When Ti_Si-P_Si in 4H-CSi (4H polytype, charge 0, spin 1/2, on the quasi-cubic site of Si and the quasi-cubic site of Si, about C1 symmetry, nucleus: Si with 4 C at 1.87 to 1.90 Å, 3.03 Å from the atom with the most spin) is calculated with HSE06 (remark: the isotropic part lacks core polarization), the ²⁹Si Fermi contact term is -22.5 MHz and the anisotropic ²⁹Si hyperfine constant b (A∥ = a + 2b) is -0.73 MHz.
When F on O's site next to Hf on Si's site in alpha-quartz SiO2 (P3221) (in its lowest form at each charge) is calculated with DD-r2SCAN (remark: not checked against measurements), the charge-state transition level (1+/1-) referenced to the VBM is 7.00 eV, the rate of change with pressure of ET − EV for the (+1/-1) level is 76 meV/GPa and the rate of change with pressure of EC − ET for the (+1/-1) level is 53 meV/GPa.
When an O atom (bonded to 2 In and 2 Zn; 2.78 Å from the defect) at an O vacancy with two H 4.3 Å away (charge 0; as two H on metals; the missing O was bonded to 4 In; the metals nearest to the vacant site are In at 2.2 Å, In at 2.7 Å, In at 2.7 Å, In at 2.9 Å and Zn at 3.0 Å) in amorphous oxide of In and Zn in the atomic ratio 1:2 is calculated with HSE06 on r2SCAN geometries (remark: such values missed their lab check; a learned potential made the glass; includes a lasting rearrangement of the glass), the electric quadrupole coupling constant C_Q of the O-17 nucleus is 1.83 MHz.
We ran rev-vdW-DF2 on Cl* on Co/Si-terminated CoSi₂(110) (Cl at 1.2 at./nm², strongest binding site) (remark: this method missed its lab check on pure metals) and found that its chemisorption energy of Cl relative to HCl(g) − ½ H₂(g), negative if exothermic is -1.10 eV.
We ran r2SCAN on Y_Al-C_Al in alpha-Al₂O₃ (R-3c, rhombohedral) (q = -1) and found that its Bader charge on a single O atom at 1.1 Å from the defect centre is -1.40 e, its Bader charge on a single O atom at 1.8 Å from the defect centre is -1.40 e, its Bader charge on a single O atom at 2.1 Å from the defect centre is -1.54 e, its Bader charge on a single O atom at 2.3 Å from the defect centre is -1.41 e, its Bader charge on a single O atom at 2.4 Å from the defect centre is -1.64 e and its Bader charge on a single O atom at 2.6 Å from the defect centre is -1.63 e.
We ran HSE06 on Cu_Al in Al₃GaP₄ (P-43m, cubic) (chemically ordered alloy) (remark: less sure for a partly filled d or f shell; this method missed its lab check) and found that its acceptor ionization energy (0/1-) is 0.67 eV, its charge-state transition level (0/1-) under the CBM is 1.63 eV, its charge-state transition level (1-/2-) referenced to the VBM is 1.22 eV and its charge-state transition level (1-/2-) under the CBM is 1.09 eV.
We ran r2SCAN on r2SCAN+rVV10 geometries on reacted TaF5 (turned into ClF5Ta (with Cl from the slab, on Si)) on Cl-terminated Si(100)-(2×1) (one Cl per dimer atom) (adsorption density 0.85 nm⁻²) (remark: other products may be lower) and found that its adsorbate-induced vacuum level shift relative to the adsorbate-free surface is 0.28 eV.
When B on Zr's site in PbZrO3 (Pbam) is calculated with HSE06 (remark: the host's gap is unsure; not checked against measurements), the charge-state transition level (1+/1-) referenced to the VBM is 0.68 eV and the charge-state transition level (1+/1-) under the CBM is 3.25 eV.